aqueous conversion of [Sc(C3H2O4)2(H2O)2]⁻ (octahedral, singlet, ligand bound by 4 carboxyl O) to [Sc(C3H2O4)2(H2O)3]⁻ (pentagonal bipyramidal, singlet, ligand bound by 4 carboxyl O), balanced by liquid water; ligand, in any protonation state: malonate
functional: ωB97M-V/SMD//B3LYP-D4 with no outer waters
remark: not checked against measurements
change in standard Gibbs free energy at 25 °C: 28.5 kJ mol⁻¹

aqueous conversion of [Ti(C2O4)3]²⁻ (distorted octahedral, singlet, ligand bound by 6 carboxyl O) to [Ti(C2HO4)(C2O4)2(OH)]²⁻ (octahedral, singlet, ligand bound by 5 carboxyl O, protonated at carboxyl O), balanced by liquid water; ligand, in any protonation state: oxalate
functional: ωB97M-V/SMD//B3LYP-D4 with no outer waters
remark: not checked against measurements
change in standard Gibbs free energy at 25 °C: 23.5 kJ mol⁻¹